Calculated properties

LaRuPd₂Al₄ (space group R3̄m), neutral Al on the Ru site, 32-atom cell, from the pure elements / MS0 (remark: doubtful: it includes the strain energy of another functional's geometry) / ΔE_f: 1.8 eV
Sc₃IrO₇ (space group C222₁) / DFT-HSE06 (remark: not the ground state) / largest on-site spin moment: 1.055 μB
KLiSeO₄ (space group Imm2) / r2SCAN+D3(BJ)-ATM / electron effective mass m*: 0.63 m_e
ScAgSn (space group P6₃mc), (101̄0) face, 11.8 Å film / DFT (LDA) / vacuum work function: 4.8 eV
ilmenite-type magnesium titanate, (101̄1) face, 8.3 Å film / HISS / calculated lowest direct band-gap energy E_dir: 5.983 eV [expt.: bulk MgTiO3 (R-3): band gap 3.7 eV (298 K)]
Ti5Ru4Al (space group P4/mmm), (110) surface, 4.3 Å film / DFT-r2SCAN / D(E) averaged from about 0.2 eV below to about 0.2 eV above E_F: 0.726 states/eV per atom
RbLiCd₃O₄ (space group Cm), neutral Li on the Cd site (site 3 of 3), 27-atom cell / DFT-PBEsol (remark: doubtful: the moment doesn't fit the electron count, so bands are partly filled on this k-mesh) / calculated widest band gap in the vicinity of the Fermi level: 1.044 eV / calculated occupied-unoccupied gap: 0.000 eV
L12 TaRh₃, (111) face, 4.4 Å film / optB88-vdW / D(E) averaged from about 0.2 eV below to about 0.2 eV above E_F: 1.087 states/eV per atom